First-principles data

- SnGeCO6 (space group P312): revPBE0 calculated band gap 3.53 eV
- CaO4Zn3 (space group R-3m): r²SCAN calculated band gap 2.20 eV
- CoVO3 (space group Cmcm): HISS calculated band gap 4.77 eV
- SbSe4Y (space group P-1), at 0.5 GPa: HSE06+D3(BJ) calculated band gap 1.42 eV
- A15 IrV3 (space group Pm-3n), +2.25% shear strain between [001] and [110]: HSE calculated band gap 0.00 eV; vs experiment: unstrained IrV3 (A15, Pm-3n): band gap 0 eV (a metal, no gap)
- GaLaRh (space group C2/m), on the lattice of LaCuGa: HSE calculated band gap 0.00 eV
- F6GaLa (space group R-3): r²SCAN (remark: doubtful) calculated band gap 7.39 eV
- BiMg4Sb3Sr2 (space group Amm2): Hartree-Fock calculated band gap 5.29 eV
- ScSnTe (space group P4/nmm): GGA-PBEsol calculated band gap 0.00 eV
- InIBr2 (space group Cm): HSE06+D3 calculated band gap 3.10 eV
- As4Ga2In5Sb3 (space group R3m): r²SCAN50 calculated band gap 1.41 eV
- As2BaCaLi2 (space group P-3m1), on the lattice of Li2BaCaP2: optB88-vdW calculated band gap 0.64 eV
- Ge2P3SbZn2 (space group C2): HSE calculated band gap 1.45 eV
- In3AlAs2Sb2 (space group P3m1), at 4 GPa: DFT-LDA calculated band gap 0.00 eV
- Ag3Cu2La (space group P6/mmm), on the lattice of LaPt2Ag3: HSE calculated band gap 0.00 eV
- CSc3 (space group P63/mcm): DFT-LDA calculated band gap 0.00 eV